Simulation summary

## Si (Fd-3m), Au on Si's site at the Lomer edge dislocation, Burgers vector 1/2⟨110⟩, line along ⟨110⟩, glide plane (001), core structure: 5/7 ring, one defect per 15.4 Å of line
r²SCAN results
remark: this method missed its lab check; the crystal between the cell's cores is strongly sheared
binding energy to the dislocation (positive if they attract, Fermi level at mid-gap, charge -1 at the core and 0 in the bulk): 1.17 eV
binding energy to the dislocation (positive if they attract, charge +1): 1.09 eV
binding energy to the dislocation (positive if they attract, charge 0): 1.08 eV
binding energy to the dislocation (positive if they attract, charge -1): 1.28 eV

## GaAs (gallium arsenide) (F-43m, cubic), carbon on the gallium sublattice at the As-core 90° Shockley partial dislocation, Burgers vector 1/6⟨112⟩, line along ⟨110⟩, glide plane (111), core structure: glide set, with the double-period reconstruction, one defect per 16.0 Å of line
r²SCAN results
remark: this method missed its lab check in Si; the core shifts or is rebuilt, so it depends on the defects' spacing; includes the potential of a charged line, which depends on the cell
binding energy to the dislocation (positive if they attract, Fermi level 0.2 eV above the valence band): 0.42 eV
binding energy to the dislocation (positive if they attract, Fermi level 0.82 eV above the valence band): 2.15 eV

## W (Im-3m, cubic), substitutional Pd on the W site at the 1/2⟨111⟩ 71° mixed dislocation, slip vector 1/2⟨111⟩ on (110), line sense along ⟨111⟩, one defect per 8.2 Å of dislocation length
r²SCAN on PBEsol geometries results
remark: this method missed its lab check
binding energy to the dislocation (positive if they attract): 1.11 eV

## Rh (Fm-3m, cubic), substitutional Cu on the Rh site at the 1/2⟨110⟩ edge dislocation, slip vector 1/2⟨110⟩ on (111), line sense along ⟨112⟩, one defect per 9.3 Å of dislocation length
GGA-PBEsol results
remark: the same calculation in r2SCAN missed its lab check in other metals
binding energy to the dislocation (positive if they attract): 0.38 eV

## Cu (Fm-3m, cubic), B_i at the pure edge dislocation, b = (1/2)⟨110⟩,, slip vector 1/2⟨110⟩ on (111), line sense along ⟨112⟩, one defect per 8.7 Å of dislocation length
GGA-PBEsol results
remark: the same calculation in r2SCAN missed its lab check
binding energy to the dislocation (positive if they attract): 0.62 eV

## Ru (P63/mmc, hexagonal), Cu at an Ru lattice site, (0001)⟨11-20⟩ edge dislocation,, Burgers vector b = 1/3⟨11-20⟩, dislocation line ∥ ⟨1-100⟩, glide plane (0001), defect spacing along the line 9.3 Å
r²SCAN on PBEsol geometries results
remark: this method missed its lab check in other metals
binding energy to the dislocation (positive if they attract): 0.91 eV

## Mo (Im-3m), interstitial S at the 1/2⟨111⟩ edge dislocation, Burgers vector 1/2⟨111⟩, line along ⟨112⟩, glide plane (110), one defect per 7.7 Å of line
r²SCAN on PBEsol geometries results
remark: this method missed its lab check in other metals
binding energy to the dislocation (positive if they attract): 4.72 eV

## GaN (gallium nitride) (P63mc, hexagonal), Al_Ga at an a-type edge threading dislocation, Burgers vector 1/3⟨11-20⟩, line along [0001], glide plane (1-100), core structure: 8 ring, one defect per 10.4 Å of line
HSE06 on r²SCAN geometries results
remark: the same calculation in r2SCAN missed its lab check in Si; the clean core has a lower form, which was corrected for; the core shifts or is rebuilt, so it depends on the defects' spacing
binding energy to the dislocation (positive if they attract, Fermi level 0.65 eV above the valence band): 0.23 eV
binding energy to the dislocation (positive if they attract, Fermi level 2.84 eV above the valence band): 0.37 eV